Calculated properties

crystal; symmetry; system; method; remark; result
Nb/wurtzite ZnO(10-10) (single adatom, bare surface); -; unreacted adsorbed state; PBEsol; "the same calculation in r2SCAN+rVV10 missed its lab check; rests on an intact structure that is metastable against reacting with the surface; the program warned about an electronic state"; adatom adsorption energy vs. free atom, sign chosen so that positive means bound 3.92 eV
cubic Sc2O3; -; H_{i}–Mg_{Sc}, charge 0, on the Sc site with 6 O at 2.08 to 2.16 Å, atom: O with 3 Sc at 2.05 to 2.13 Å and 1 Mg at 2.09 Å, 2.1 Å from the defect; PBEsol ΔSCF on r2SCAN geometries; such values missed their lab check; O 1s core-level shift relative to the perfect crystal -0.26 eV
gas-phase ligand-exchange reaction WBr5 + SiH2Cl2 → WHBr4 + SiHBrCl2; -; -; ωB97X-D3(BJ); -; "r(W–Br) of the reacting bond in the first reactant 2.39 Å; BO_Mayer(W–Br) of the reacting bond in reactant 1 1.20; W Hirshfeld charge (first reactant) 0.39 e; second reactant's reacting Si–H bond length 1.47 Å; MBO of the reacting Si–H bond in reactant 2 0.94; Hirshfeld atomic charge q(Si) in the second reactant 0.35 e"
wurtzite AlN; P6_3mc, No. 186; Vac_{N}–Si_{Al}, net magnetization 1 μB (q = +1), 0 μB (q = 0); DD-r2SCAN; such barriers missed their lab check, and real ones can be far lower; "classical thermal barrier for electron capture from the 1D configuration-coordinate model, starting charge state +1 0.84 eV; Marcus barrier for electron capture in charge state +1 0.66 eV"
O diffusion along the coherent interface of Ir(111) with Ru(0001); -; matched at 1:1 surface cells, rotated by 0°, Ru strained by 0.5% and 0.5%; r²SCAN; "this method missed its lab check; an idealized interface"; "ΔE_sub of O relative to the most stable O state there 0.00 eV; relative energy of interstitial O, referenced to the most stable O state there 0.23 eV"
Ru(EtCp)2 adsorbed on Ru(0001) precovered with 7.5 CO per nm²; -; 1.59 nm² cell; rev-vdW-DF2; -; "shortest C-Ru distance (adsorbate C, surface Ru) 2.29 Å; r_max(C–C), adsorbate-internal bonds 1.53 Å; longest Ru-C bond length in the adsorbate 2.22 Å; d(C–H) in the adsorbate 1.14 Å"
TiSi2(001) (Strukturbericht C54, clean surface); -; N atom (bonded to C and W) of intact adsorbed W(NtBu)2(NMe2)2, θ = 0.64 nm⁻²; PBEsol ΔSCF on r2SCAN+rVV10 geometries; "its lab check passed, but had no case like this; the thin slab distorts; the surface is metastable, as it has a lower form; partly dissociated, with a bond stretched by over 18%; a bond of the surface opens"; BE(N 1s) relative to the Fermi edge with single-line experimental calibration 396.84 eV
single Pd adatom at a close-packed step of Ag(100); -; -; r2SCAN+rVV10; -; E(step foot) − E(terrace) -0.409 eV
intermediate of the gas-phase reaction WF6 + Si(NH2)(OSiH3)3 → W(NH2)F5 + SiF(OSiH3)3; -; "singlet, with both the old and the new bonds; second reactant: a molecular model of an amino group on oxide; surface modeled: silicon oxynitride"; PBE0-D3(BJ)//ωB97X-D3(BJ); not checked against measurements; relative enthalpy ΔH at 298 K (isolated reactants taken as zero) 30.7 kJ/mol
Ta(NtBu)(NEt2)3 adsorbed on hydroxylated bixbyite In2O3(111), with 3.4 bridging OH per nm²; -; coverage 0.56 per nm², intact; r2SCAN+rVV10; -; "surface deformation energy 0.03 eV; adsorbate deformation energy 0.12 eV; interaction energy of the deformed adsorbate and surface -1.71 eV; change in nonlocal dispersion energy on adsorption -1.00 eV"
pre-reaction complex of the gas-phase ligand exchange Ti(C2H5)2F2 + Zn(C2H5)2 → Ti(C2H5)3F + Zn(C2H5)F; -; spin multiplicity 1; ωB97X-D3(BJ); -; "Zn–F distance (bond formed in the reaction) 2.81 Å; Mayer bond order of the new Zn–F bond made by the reaction 0.04"
a-InGaZnO (In:Ga:Zn = 1:3:6); -; "Zn atom (bonded to 4 O; 3.34 Å from the defect) at an O vacancy (charge +2; the missing O was bonded to 1 Ga and 2 Zn; nearest metals Zn at 2.3 Å, Zn at 2.4 Å, Zn at 2.9 Å, Ga at 3.0 Å and Ga at 3.1 Å)"; r²SCAN; "not checked against measurements; a learned potential made the glass; includes a lasting rearrangement of the glass; without the cell's charged background, about 0.2 eV higher per unit of positive charge; with the core hole its sign may differ"; "initial-state Zn 1s core-level binding energy shift relative to the Zn average in the defect-free film -0.39 eV; initial-state Zn 1s core-level binding energy shift relative to the same atom in the defect-free structure -0.27 eV"
Bi adatom on single-layer 1T-PtSe2; -; -; HSE06//r2SCAN+rVV10; the same calculation in r2SCAN+rVV10 missed its lab check on barriers; adatom migration barrier for hopping in the most favorable direction 0.155 eV
Co; Fm-3m; free-standing 1.1 nm thick (110) film, 9 atomic layers; PBEsol; a lower magnetic state may have been missed; "maximum magnetic moment per atomic site 1.82 μB; lowest site magnetic moment (largest moment taken as positive) 1.60 μB; net total of the atom-resolved magnetic moments (9-atom cell) 14.98 μB"
a-InGaZnO (In:Ga:Zn = 4:1:1); -; In atom (bonded to 6 O at 2.03 to 2.39 Å), defect-free, melt-quenched sample 6; HSE06 on r2SCAN geometries; "such values missed their lab check, which had only other elements; a learned potential made the glass"; ¹¹⁵In NQCC (C_Q) -382 MHz
alpha-Al2O3; R-3c, No. 167; Hf_{Al}–Hf_{Al}, charge -1, spin 1/2, about Ci symmetry, nucleus: O with 3 Al at 1.83 to 1.97 Å and 1 Hf at 2.07 Å, 2.07 Å from the atom with the most spin, mean of 2 alike; HSE06; -; "isotropic ¹⁷O hyperfine constant A_iso -1.29 MHz; ¹⁷O anisotropic HFCC A_aniso (A∥ = A_iso + 2A_aniso) -3.11 MHz; ¹⁷O CQ 2.66 MHz; ηQ 0.81; local spin population from Voronoi analysis 0.040 electrons; p-orbital spin population in the atom's PAW sphere 0.008 electrons"